We ran r2SCAN on Cr4Ru (I4/m, #87) (biaxially strained by -1% in the (001) plane) (remark: without LO-TO splitting) and found that its highest-frequency Γ mode without LO–TO splitting is 327 cm^-1. We ran PBEsol on Ag2BC2 (I4/mmm, #139) and found that its lowest optical phonon frequency at Γ (imaginary shown as negative) is 32.24 cm^-1.